DFT results

[RPBE] Mo (Im-3m), periodically ordered alloy containing 1 Al_Mo per 16 Mo lattice sites, neutral Mo₁₅Al supercell, space group Pm-3m, uniaxial tension along [100], transverse stresses relaxed: true stress in tension at 15% strain = 23.1 GPa, true stress in tension at 17.5% strain = 20.4 GPa
[RPBE on r2SCAN+rVV10 geometries] shorted FeCAP made of (001)-oriented Pca21 Hf₀.₅Zr₀.₅O₂ and Mo(110) electrodes, 8 cation planes thick, ordered alloy, bcc Mo strained to fit the film, abrupt single-domain model, polarization counted from cubic fluorite, with Mo in place of all the outermost cations and 1 O added for each outermost cation at its top interface, polarized away from the top interface (remark: not checked against measurements; sensitive to spin; the film became distorted at an interface): through-thickness electric field in the film (positive along P, negative against it) = -6.6 MV/cm
[ωB97X-D3(BJ)] transition state of the gas-phase protolysis Pt(CH3)CpF2 + HF → PtCpF3 + CH4, on the singlet surface: Pt-C distance (breaking bond) = 2.63 Å, Mayer bond order of the breaking Pt–C bond = 0.28, H-F distance (breaking bond) = 1.68 Å, Mayer bond order of the breaking H–F bond = 0.10, interatomic distance R(Pt-F) of the incipient bond = 2.82 Å, Pt–F Mayer bond order (forming bond) = 0.10
[rev-vdW-DF2] cyclopentadienyl complex [AlCp(N(CH₃)₂)2] on the (Al,Ru)-terminated RuAl(110) facet (remark: this method missed its lab check on binding energies; an adsorbate's ring lies on the surface, and has nearly left its metal): harmonic ΔG_ads at 200 °C, 10 Pa = -2.35 eV, harmonic ΔG_ads at 300 °C, 10 Pa = -1.97 eV, harmonic ΔG_ads at 400 °C, 10 Pa = -1.60 eV